## O vacancy in an m-HfO2(010) stack contacted on both sides by Mo(110) electrodes, 2.2 Å from the electrode's outer plane at interface 2, at a site bonded to 2 Hf + 1 Mo, 9.4×10¹³ per cm²
r2SCAN results
remark: one site in one model; not checked against measurements
E^f at EF of the metal electrode, vs. O2 molecules: 4.59 eV
O scavenging energy, site to electrode interstitial (negative if favorable): 3.82 eV
relocation energy of oxygen from this site to the nearest interface (negative if favorable): -0.33 eV

## F_O substitutional defect in the TiN(001)/m-ZrO2(010)/TiN(001) heterostructure, 2.0 Å from the electrode's outer plane at interface 1, at a site bonded to 1 Ti + 2 Zr, 9.2×10¹³ per cm²
LAK results
remark: one site in one model; not checked against measurements
formation energy at the Fermi energy of the electrode, using F2 and O2 molecules as chemical potential references: 0.57 eV

## O on N's site in a stack of amorphous Ta2O5 between TiN(001) electrodes with 5.2 more O per nm², 4.3 Å inside the electrode from interface 1, at a site bonded to 6 Ti, 8.6×10¹³ per cm²
LAK results
remark: one site in one model; not checked against measurements
formation energy at the Fermi energy of the electrode, using O2 and N2 molecules as chemical potential references: -1.63 eV

## O vacancy (V_O) in an MIM stack of monoclinic HfO2(010) with TiN(001) electrodes, 3.7 more O atoms/nm², 9.2 Å from the electrode's outer plane at interface 2, in the monoclinic HfO2, at a site bonded to 3 Hf, 9.4×10¹³ per cm²
r2SCAN results
remark: one site in one model; includes a wider rearrangement of the stack; a lone defect's would differ; not checked against measurements
E^f at EF of the metal electrode, vs. O2 molecules: 6.11 eV
energy to scavenge this O into the electrode by exchange with an inner N, which moves towards or into the interface (ΔE < 0 favourable): 7.03 eV
scavenging energy for moving this site's O into an existing N vacancy in the electrode (negative = favourable): 1.76 eV
relocation energy of oxygen from this site to the nearest interface (negative if favorable): 3.75 eV